Computed values

optB88-vdW//r²SCAN+rVV10 predicts that the reaction Cl* + HfCp(NMe2)3 → NMe2* + Hf(C5H5)Cl(NMe2)2 (HfCp(NMe2)3 = (cyclopentadienyl)tris(dimethylamido)hafnium) on chlorinated monoclinic HfO2(-111), with 2.3 terminal Cl and 6.9 bridging Cl per nm² (1.31 nm² cell) (remark: r2SCAN+rVV10 missed its lab check on barriers; includes the strain of a crowded layer) has a reaction barrier from the adsorbed state of 1.86 eV and a transition-state energy referenced to the reactants at infinite separation of 0.92 eV.
ωB97M-V//r²SCAN+rVV10 predicts that the reaction O-H* + LaCp3 → O-La(C5H5)2* + CpH (LaCp3 = tris(cyclopentadienyl)lanthanum) at a full inhibitor layer of (dimethylamino)trimethylsilane (bound by SiMe3(NMe2) + H* → SiC3H9* + C2H7N; 2.8 per nm²), less one molecule per cell, on amorphous SiO2 with 4.1 OH per nm² (1.45 nm² cell) (remark: not checked against measurements; one patch of a glass that a learned potential made; the slab has a lower form) has a transition-state energy referenced to the reactants at infinite separation of -0.32 eV, a reaction barrier from the adsorbed state of 0.88 eV, a transition-state destabilization by the inhibitor (positive if raised), inhibited minus uninhibited surface at their respective best sites of 0.48 eV, a reaction energy to the adsorbed products, relative to the separated reactants of -0.92 eV and a ΔE_r for non-interacting reactants going to non-interacting products of -0.46 eV.
transition-state theory on rev-vdW-DF2//r²SCAN+rVV10 gives tricarbonyl(trimethylenemethane)ruthenium adsorbed on a full inhibitor layer of butanoic acid (bound by nPrCOOH → C4H7O2* + ½ H2; 6.1 per nm²), less one molecule per cell, on clean Cu(111) surface (1.48 nm² surface unit cell, gas-phase pressure of 10 Pa) (remark: not checked against measurements; with estimated vibrations) a common logarithm of the fraction of sites occupied by the intact molecule at equilibrium at 250 °C, disregarding reactions of -11.4.
rev-vdW-DF2//r²SCAN+rVV10 gives the reaction Ru(EtCp)2 → Ru(EtCp)* + EtCp* (Ru(EtCp)2 = bis(ethylcyclopentadienyl)ruthenium) on clean Ru(10-10) surface (0.92 nm² surface unit cell) (remark: not checked against measurements; its electronic state is in doubt; r2SCAN+rVV10's magnetism here may be an artefact) a reaction energy from the separated reactants to the adsorbed products, with the surface annealed of -3.63 eV.
ωB97M-V//r²SCAN+rVV10 gives (cyclopentadienyl)tris(dimethylamido)hafnium adsorbed on a full inhibitor layer of octylphosphonic acid (bound by OctPO3H2 + NH2* → PC8H18O3* + NH3; 4.3 per nm²) on a-Si3N4 with an areal density of 4.3 per nm² for NH2 and 4.3 per nm² for NH (1.16 nm² surface unit cell) (remark: not checked against measurements; one patch of a glass that a learned potential made; the slab has a lower form) a molecular ΔE_ads (negative for binding) of -0.71 eV.
transition-state theory on r²SCAN+rVV10 gives bis(ethylcyclopentadienyl)ruthenium adsorbed on a full inhibitor layer of 1,3-diisopropylimidazol-2-ylidene (bound by IiPr → C9H15N2* + ½ H2; 1.7 per nm²) on clean TiN(100) (1.78 nm² surface unit cell, gas-phase pressure of 10 Pa) (remark: not checked against measurements; with estimated vibrations) a common logarithm of the fraction of sites occupied by the intact molecule at equilibrium at 250 °C, disregarding reactions of -6.2.
rev-vdW-DF2//r²SCAN+rVV10 gives tetrakis(dimethylamido)hafnium adsorbed on a full inhibitor layer of butylphosphonic acid (bound by BuPO3H2 → PC4H10O3* + ½ H2; 4.8 per nm²) on clean Pt(111) surface (1.67 nm² surface unit cell) (remark: not checked against measurements) a molecular ΔE_ads (negative for binding) of -1.02 eV.
rev-vdW-DF2//r²SCAN+rVV10 predicts that the reaction Ru(tmm)(CO)3 → Ru(tmm)(CO)2* + CO (Ru(tmm)(CO)3 = tricarbonyl(trimethylenemethane)ruthenium) at a full inhibitor layer of butylphosphonic acid (bound by BuPO3H2 → PC4H10O3* + H*; 2.8 per nm²) on wurtzite CoO(0001) with 5.7 bridging OH per nm² (a model of native cobalt oxide) (1.40 nm² surface unit cell) (remark: not checked against measurements; this method nearly closes the oxide's gap) has a transition-state energy referenced to the reactants at infinite separation of 1.84 eV, a reaction barrier from the adsorbed state of 2.36 eV and a transition-state destabilization by the inhibitor (positive if raised), inhibited minus uninhibited surface at their respective best sites of 0.93 eV.
r²SCAN+rVV10 gives the reaction Ru(tmm)(CO)3 → C7H5O3Ru* + H* (by C-H scission; Ru(tmm)(CO)3 = tricarbonyl(trimethylenemethane)ruthenium) at a full inhibitor layer of ethanol (bound by EtOH → C2H5O* + ½ H2; 6.7 per nm²) on bare W(110) (1.48 nm² cell) (remark: not checked against measurements; the inhibitors move aside, over an unknown barrier; the top may be a constrained point on the way into the layer) a transition-state energy referenced to the reactants at infinite separation of 2.60 eV.
optB88-vdW//r²SCAN+rVV10 gives the reaction Si-H* + MoCl5 → Si-Cl* + MoHCl4 at a full inhibitor layer of butanethiol (bound by BuSH + NH2* → C4H9S* + NH3; 3.4 per nm²) on (2×1)-reconstructed Si(100) with each dimer capped by one NH2 and one H (NH2 groups all on the same side of the row) (1.18 nm² surface unit cell) (remark: not checked against measurements) a reaction energy to the adsorbed products, relative to the separated reactants of -0.73 eV and a ΔE_r for non-interacting reactants going to non-interacting products of 0.45 eV.
optB88-vdW//r²SCAN+rVV10 gives the reaction O-H* + MoCl5 → O-MoCl4* + HCl at a full inhibitor layer of (dimethylamino)dimethyl(3,3,3-trifluoropropyl)silane (bound by SiMe2(C2H4CF3)(NMe2) + H* → SiC5H10F3* + C2H7N; 1.8 per nm²) on amorphous Al2O3 with 7.2 OH per 100 Å² of surface (1.11 nm² surface unit cell) (remark: not checked against measurements; one patch of a glass that a learned potential made; the slab has a lower form) a reaction energy to the adsorbed products, relative to the separated reactants of -0.75 eV and a ΔE_r for non-interacting reactants going to non-interacting products of -0.30 eV.
r²SCAN+rVV10 predicts that Mo(C6H6)2 adsorbed on amorphous MoO3 with 4.1 OH/nm² (model of the native oxide on Mo) (1.46 nm² surface unit cell) (remark: one patch of a glass that a learned potential made) has a minimum interatomic distance between Mo of the adsorbed molecule and O of the substrate surface of 2.05 Å, a relative lengthening of the molecule's most elongated Mo-C bond upon adsorption of 5 % and a Bader net charge of the adsorbate of 1.71 e.
transition-state theory on optB88-vdW//r²SCAN+rVV10 predicts that the reaction CoCp2 → C10H9Co* + H* (by C-H scission; CoCp2 = bis(cyclopentadienyl)cobalt) at a full inhibitor layer of acetic acid (bound by AcOH → C2H3O2* + ½ H2; 6.8 per nm²) on clean Co(0001) surface (1.47 nm² surface unit cell, gas-phase pressure of 10 Pa) (remark: not checked against measurements; an unconfirmed saddle; its electronic state is in doubt; the inhibitors move aside, over an unknown barrier; with estimated vibrations) has an activation energy of the reaction from the adsorbed state, from the local Arrhenius slope at 250 °C of 2.52 eV, a log10 of the rate constant from the adsorbed state in s⁻¹ at 250 °C of -13.1, a log k_b (base 10, backward reaction, s⁻¹) at 250 °C of 6.5 and a log10 of the reactive sticking coefficient at 250 °C of -26.5.
transition-state theory on rev-vdW-DF2//r²SCAN+rVV10 predicts that the reaction O-H* + Mo(cht)(CO)3 → O-Mo(CO)3(cht·H)* (Mo(cht)(CO)3 = tricarbonyl(cycloheptatriene)molybdenum) on hydroxylated m-ZrO2(-111) with 4.5 bridging OH/nm² (1.33 nm² surface unit cell, gas-phase pressure of 10 Pa) (remark: this method missed its lab check on sticking probabilities; a lower, reacted state exists; includes a rearrangement of the surface) has an activation energy of the reaction from the adsorbed state, from the local Arrhenius slope at 250 °C of 0.54 eV, a log10 of the rate constant from the adsorbed state in s⁻¹ at 250 °C of 7.0 and a base-10 logarithm of the per-site forward rate in s⁻¹ at 250 °C, assuming no reverse reaction of -0.2.